PET-MAD-S 1.6 (machine-learned potential) predicts that Li2Cs2SeTe (space group P4mm, tetragonal) has a lowest zone-centre optic mode frequency (negative when imaginary) of 50.84 cm^-1.
PET-OMat-S (machine-learned potential) gives AgCo2Zr2 (space group Immm, orthorhombic) (in the Zr2Co2Cu lattice) a lowest zone-centre optic mode frequency (negative when imaginary) of 117.7 cm^-1.
PBEsol gives MnBa2H7 (space group Cm, monoclinic) (in the Ba2ReH7 lattice) a lowest zone-centre optic mode frequency (negative when imaginary) of 43.82 cm^-1.
SevenNet-0 (machine-learned potential) predicts that Al4ScCuO8 (space group R3m, rhombohedral) has a lowest zone-centre optic mode frequency (negative when imaginary) of 106.6 cm^-1.
PET-OMAD-S (machine-learned potential) predicts that Al5P2As2Sb (space group Imm2, orthorhombic) has a lowest zone-centre optic mode frequency (negative when imaginary) of 62.54 cm^-1, a mean κ_lat (T = 300 K) of 21.95 W m-1 K-1 and a direction-averaged lattice contribution to the thermal conductivity at 300 K with every element isotopically pure of 22.09 W m-1 K-1.
HSE06 gives Li2Nb2Se3S (space group P3m1) (-1.5% uniaxial strain along [11-20]) a lowest zone-centre optic mode frequency (negative when imaginary) of 47.66 cm^-1.
PBEsol predicts that Ba4SiP (space group P4/mmm, tetragonal) has a lowest zone-centre optic mode frequency (negative when imaginary) of 33.81 cm^-1.
MACE-MPA-0 (machine-learned potential) predicts that SrHOI (space group P63mc, hexagonal) has a lowest zone-centre optic mode frequency (negative when imaginary) of 25.32 cm^-1.
PBEsol+D3 predicts that K5H4F (space group Immm, orthorhombic) has a lowest zone-centre optic mode frequency (negative when imaginary) of 74.78 cm^-1.
LDA predicts that AgGa2BiTe2 (space group I-4m2) has a lowest zone-centre optic mode frequency (negative when imaginary) of 32.07 cm^-1.
r2SCAN predicts that CaHfPt2Sn (space group I-4m2) has a lowest zone-centre optic mode frequency (negative when imaginary) of 80.43 cm^-1.
HSE12 gives BiLi2Rb4Sb (space group Amm2, orthorhombic) (uniaxially strained by -3% along [001]) a lowest zone-centre optic mode frequency (negative when imaginary) of 40.68 cm^-1.